| formula | case | theory | remark | result |
|---|---|---|---|---|
| amorphous In-Ga-Zn oxide (In:Ga:Zn = 2:1:2) | Zn atom (neighbours O at 1.92, 2.00 and 2.02 Å; H at 1.63 Å; nearest metal In at 3.05 Å; 1.63 Å from the defect) at an O vacancy holding one H (charge +1; as H on metal; the missing O was bonded to 3 In and 1 Zn; nearest metals In at 1.8 Å, Zn at 2.0 Å, In at 2.2 Å, Ga at 3.5 Å and Zn at 3.7 Å) | r²SCAN | such values missed their lab check; a learned potential made the glass; includes a lasting rearrangement of the glass | electric quadrupole interaction constant C_Q(⁶⁷Zn) 17.6 MHz; quadrupolar asymmetry parameter η_Q 0.75 |
| amorphous multicomponent oxide with In, Ga and Zn cations in a mole ratio of 2:1:1 | Zn atom (bonded to 5 O and 1 H; to 5 O without the defect; 2.12 Å from the defect) at an O vacancy with one H 2.1 Å away (charge -1; as H on metal; the missing O was bonded to 2 Ga and 1 Zn; the metals nearest to the vacant site are Ga at 1.6 Å, Zn at 1.9 Å, Ga at 1.9 Å, Ga at 2.7 Å and Zn at 3.4 Å) | r²SCAN | such values missed their lab check; a learned potential made the glass; it may ionize in a larger cell; metals trap two of the electrons, and in HSE06 such forms are almost never as stable as charge +1 | electric quadrupole interaction constant C_Q(⁶⁷Zn) 14.5 MHz; quadrupolar asymmetry parameter η_Q 0.87 |
| amorphous In-Zn oxide (In:Zn = 1:1) | Zn atom (bonded to 4 O; 3.50 Å from the defect) at interstitial H (charge -1; as H on metal; nearest metals In at 1.8 Å, Zn at 2.6 Å, In at 3.1 Å, Zn at 3.1 Å and Zn at 3.1 Å) | HSE06 on r²SCAN geometries | such values missed their lab check; a learned potential made the glass; usually not the lowest form at this charge | electric quadrupole interaction constant C_Q(⁶⁷Zn) -20.2 MHz |
| a-GaZnO (Ga:Zn = 2:1) | Zn atom (bonded to 4 O; 3.65 Å from the defect) at interstitial H (charge -1; as a hydroxyl; nearest metals Ga at 2.4 Å, Zn at 2.4 Å, Zn at 2.5 Å, Ga at 3.0 Å and Ga at 3.4 Å) | LAK on r²SCAN geometries | such values missed their lab check; a learned potential made the glass; metals trap two of the electrons; includes a lasting rearrangement of the glass; the sign means little, as η is near 1 | electric quadrupole interaction constant C_Q(⁶⁷Zn) -4.4 MHz |
| amorphous multicomponent oxide with In, Ga and Zn cations in a mole ratio of 1:1:2 | Zn atom (bonded to 4 O; 3.51 Å from the defect) at an O vacancy (charge 0; the missing O was bonded to 1 Ga and 3 Zn; nearest metals Ga at 1.4 Å, Zn at 1.7 Å, Zn at 1.7 Å, Zn at 2.3 Å and Zn at 3.3 Å) | LAK on r²SCAN geometries | such values missed their lab check; a learned potential made the glass | electric quadrupole interaction constant C_Q(⁶⁷Zn) 19.8 MHz |
| amorphous In-Ga-Zn oxide (In:Ga:Zn = 5:1:3) | Zn atom (bonded to 4 O; 3.65 Å from the defect) at an O vacancy (charge +2; the missing O was bonded to 2 In and 1 Ga; nearest metals In at 1.4 Å, In at 2.5 Å, Zn at 2.9 Å, Ga at 3.0 Å and Zn at 3.3 Å) | LAK on r²SCAN geometries | such values missed their lab check; a learned potential made the glass; includes a lasting rearrangement of the glass | electric quadrupole interaction constant C_Q(⁶⁷Zn) 24.3 MHz |
| a-InZnO (In:Zn = 1:5) | Zn atom (with a share of the trapped electrons; neighbours O at 1.99, 2.02 and 2.05 Å; nearest metal In at 2.74 Å; 3.77 Å from the defect) at interstitial H (charge -1; as a hydroxyl; nearest metals Zn at 2.4 Å, Zn at 2.5 Å, Zn at 2.7 Å, Zn at 2.8 Å and In at 2.8 Å) | HSE06 on r²SCAN geometries | such values missed their lab check; a learned potential made the glass; it may ionize in a larger cell; metals trap two of the electrons, and in HSE06 such forms are almost never as stable as charge +1; includes a lasting rearrangement of the glass | electric quadrupole interaction constant C_Q(⁶⁷Zn) 14.0 MHz; quadrupolar asymmetry parameter η_Q 0.09 |
| a-GaZnO (Ga:Zn = 1:5) | Zn atom (neighbours O at 1.86, 1.90 and 1.99 Å; nearest metal Zn at 2.85 Å; 2.22 Å from the defect) at an O vacancy (charge +2; the missing O was bonded to 1 Ga and 3 Zn; nearest metals Zn at 2.2 Å, Zn at 2.4 Å, Zn at 2.8 Å, Ga at 2.9 Å and Ga at 3.1 Å) | LAK on r²SCAN geometries | such values missed their lab check; a learned potential made the glass; includes a lasting rearrangement of the glass | electric quadrupole interaction constant C_Q(⁶⁷Zn) 48.5 MHz; quadrupolar asymmetry parameter η_Q 0.62 |
| amorphous multicomponent oxide with In, Ga and Zn cations in a mole ratio of 3:1:2 | Zn atom (bonded to 4 O; 2.96 Å from the defect) at an O vacancy with one H 2.8 Å away (charge -1; as H on metal; the missing O was bonded to 1 In, 1 Ga and 2 Zn; the metals nearest to the vacant site are Ga at 1.5 Å, In at 1.8 Å, Zn at 2.7 Å, Zn at 2.9 Å and Zn at 3.0 Å) | LAK on r²SCAN geometries | such values missed their lab check; a learned potential made the glass; it may ionize in a larger cell; metals trap two of the electrons, and in HSE06 such forms are almost never as stable as charge +1 | electric quadrupole interaction constant C_Q(⁶⁷Zn) 29.4 MHz |
| a-GaZnO (Ga:Zn = 1:1) | Zn atom (bonded to 4 O; to 5 O without the defect; 1.83 Å from the defect) at an O vacancy (charge 0; the missing O was bonded to 1 Ga and 3 Zn; nearest metals Zn at 1.4 Å, Zn at 1.8 Å, Zn at 2.1 Å, Ga at 2.2 Å and Ga at 3.5 Å) | HSE06 on r²SCAN geometries | such values missed their lab check; a learned potential made the glass; the sign means little, as η is near 1 | electric quadrupole interaction constant C_Q(⁶⁷Zn) -10.4 MHz |
| a-GaZnO (Ga:Zn = 5:1) | Zn atom (bonded to 4 O; 3.67 Å from the defect) at interstitial H (charge -1; as H on metal; nearest metals Ga at 1.6 Å, Zn at 1.9 Å, Ga at 3.0 Å, Ga at 3.2 Å and Ga at 3.2 Å) | r²SCAN | such values missed their lab check; a learned potential made the glass; usually not the lowest form at this charge | electric quadrupole interaction constant C_Q(⁶⁷Zn) 33.8 MHz; quadrupolar asymmetry parameter η_Q 0.68 |
| amorphous multicomponent oxide with In, Ga and Zn cations in a mole ratio of 1:3:6 | Zn atom (bonded to 4 O; 2.95 Å from the defect) at interstitial H (charge -1; as H on metal; nearest metals Zn at 1.6 Å, Zn at 1.7 Å, Zn at 2.9 Å, Zn at 3.1 Å and Zn at 3.2 Å) | HSE06 on r²SCAN geometries | such values missed their lab check; a learned potential made the glass; usually not the lowest form at this charge; includes a lasting rearrangement of the glass | electric quadrupole interaction constant C_Q(⁶⁷Zn) 25.5 MHz |
| amorphous multicomponent oxide with In, Ga and Zn cations in a mole ratio of 2:1:3 | Zn atom (bonded to 4 O; 2.77 Å from the defect) at interstitial H (charge -1; as H on metal; nearest metals Zn at 1.7 Å, Zn at 1.9 Å, Zn at 2.5 Å, Zn at 2.8 Å and Zn at 3.1 Å) | HSE06 on r²SCAN geometries | such values missed their lab check; a learned potential made the glass; usually not the lowest form at this charge; includes a lasting rearrangement of the glass | electric quadrupole interaction constant C_Q(⁶⁷Zn) -22.4 MHz |
| amorphous multicomponent oxide with In, Ga and Zn cations in a mole ratio of 2:3:1 | Zn atom (bonded to 4 O; 3.24 Å from the defect) at an O vacancy (charge +2; the missing O was bonded to 2 Ga and 1 Zn; nearest metals Zn at 2.2 Å, In at 2.5 Å, Ga at 2.7 Å, Ga at 3.0 Å and Zn at 3.2 Å) | LAK on r²SCAN geometries | such values missed their lab check; a learned potential made the glass | electric quadrupole interaction constant C_Q(⁶⁷Zn) -25.3 MHz |
| a-GaZnO (Ga:Zn = 1:2) | Zn atom (bonded to 4 O; 3.91 Å from the defect) at an O vacancy holding one H (charge +1; as H on metal; the missing O was bonded to 4 Zn; nearest metals Zn at 1.7 Å, Zn at 2.0 Å, Zn at 2.2 Å, Zn at 2.7 Å and Zn at 3.2 Å) | LAK on r²SCAN geometries | such values missed their lab check; a learned potential made the glass | electric quadrupole interaction constant C_Q(⁶⁷Zn) 25.4 MHz |
| amorphous multicomponent oxide with In, Ga and Zn cations in a mole ratio of 1:2:1 | Zn atom (bonded to 5 O at 1.96 to 2.17 Å), sample 8, generated by quenching, no defect introduced | r²SCAN with semicore states | such values missed their lab check; a learned potential made the glass | electric quadrupole interaction constant C_Q(⁶⁷Zn) -17.5 MHz |
| amorphous In-Zn oxide (In:Zn = 1:3) | Zn atom (bonded to 3 O; 3.98 Å from the defect) at interstitial H (charge -1; as a hydroxyl; nearest metals Zn at 2.3 Å, Zn at 2.5 Å, Zn at 2.7 Å, In at 2.7 Å and In at 2.7 Å) | r²SCAN | such values missed their lab check; a learned potential made the glass; it may ionize in a larger cell; metals trap two of the electrons, and in HSE06 such forms are almost never as stable as charge +1 | electric quadrupole interaction constant C_Q(⁶⁷Zn) 54.8 MHz; quadrupolar asymmetry parameter η_Q 0.23 |
| amorphous In-Ga-Zn oxide (In:Ga:Zn = 3:2:1) | Zn atom (neighbours O at 1.94, 1.97, 2.02 and 2.08 Å; nearest metal In at 3.00 Å; 2.35 Å from the defect) at an O vacancy (charge +2; the missing O was bonded to 1 Ga and 3 Zn; nearest metals Zn at 2.4 Å, Zn at 2.5 Å, Zn at 2.6 Å, Ga at 2.7 Å and In at 3.1 Å) | r²SCAN | such values missed their lab check; a learned potential made the glass | electric quadrupole interaction constant C_Q(⁶⁷Zn) 46.4 MHz; quadrupolar asymmetry parameter η_Q 0.17 |
| amorphous InGaZnO4 generated with a cooling rate of 270 K/ps | Zn atom (bonded to 4 O; 3.41 Å from the defect) at an O vacancy with one H 4.0 Å away (charge +1; as H on metal; the missing O was bonded to 1 In and 2 Zn; the metals nearest to the vacant site are Zn at 1.8 Å, In at 2.2 Å, Zn at 2.3 Å, In at 2.8 Å and Ga at 3.1 Å) | LAK on r²SCAN geometries | such values missed their lab check; a learned potential made the glass; includes a lasting rearrangement of the glass | electric quadrupole interaction constant C_Q(⁶⁷Zn) -23.7 MHz |
| amorphous multicomponent oxide with In, Ga and Zn cations in a mole ratio of 5:1:6 | Zn atom (bonded to 4 O; to 5 O without the defect; 2.85 Å from the defect) at an O vacancy with one H 3.3 Å away (charge -1; as H on metal; the missing O was bonded to 2 In and 2 Zn; the metals nearest to the vacant site are In at 1.6 Å, Zn at 1.8 Å, Zn at 2.0 Å, Zn at 2.3 Å and Zn at 3.6 Å) | LAK on r²SCAN geometries | such values missed their lab check; a learned potential made the glass; it may ionize in a larger cell; metals trap two of the electrons, and in HSE06 such forms are almost never as stable as charge +1; the sign means little, as η is near 1 | electric quadrupole interaction constant C_Q(⁶⁷Zn) -14.1 MHz |
| amorphous multicomponent oxide with In, Ga and Zn cations in a mole ratio of 1:1:4 | Zn atom (bonded to 5 O; 3.47 Å from the defect) at interstitial H (charge -1; as a hydroxyl; nearest metals Zn at 2.5 Å, In at 2.6 Å, Zn at 2.9 Å, In at 2.9 Å and Zn at 3.4 Å) | HSE06 on r²SCAN geometries | such values missed their lab check; a learned potential made the glass; metals trap two of the electrons, and in HSE06 such forms are almost never as stable as charge +1; includes a lasting rearrangement of the glass | electric quadrupole interaction constant C_Q(⁶⁷Zn) -18.3 MHz |
| amorphous In-Zn oxide (In:Zn = 1:2) | Zn atom (bonded to 4 O at 1.92 to 2.11 Å), defect-free, quenched sample 3 | LAK on r²SCAN geometries | such values missed their lab check; a learned potential made the glass | electric quadrupole interaction constant C_Q(⁶⁷Zn) -24.1 MHz |
| amorphous In-Ga-Zn oxide (In:Ga:Zn = 3:1:1) | Zn atom (bonded to 5 O at 1.94 to 2.15 Å), defect-free, quenched sample 8 | LAK on r²SCAN geometries | such values missed their lab check; a learned potential made the glass | electric quadrupole interaction constant C_Q(⁶⁷Zn) 17.3 MHz |
| amorphous multicomponent oxide with In, Ga and Zn cations in a mole ratio of 1:4:1 | Zn atom (bonded to 4 O; 3.20 Å from the defect) at an O vacancy holding two H (charge 0; as two H on metals; the missing O was bonded to 3 Ga; nearest metals Ga at 2.1 Å, Ga at 2.3 Å, Ga at 2.9 Å, Zn at 3.0 Å and Ga at 3.2 Å) | r²SCAN | such values missed their lab check; a learned potential made the glass; includes a lasting rearrangement of the glass | electric quadrupole interaction constant C_Q(⁶⁷Zn) -19.2 MHz; quadrupolar asymmetry parameter η_Q 0.22 |